DFT results

compound	system	theory	remark	thermodynamically stable charge state for all Fermi levels in the gap of amorphous InGaZnO<sub>4</sub> [e]
substitutional C on an O site with added H near the amorphous Al<sub>2</sub>O<sub>3</sub>/amorphous InGaZnO<sub>4</sub> interface	6.9 Å into the a-InGaZnO<sub>4</sub> from interface 1	HISS	one site in one model; shallow levels aren't counted; the passivant doesn't stay bonded at the defect; includes a wider rearrangement of the stack; its depth differs with its charge	7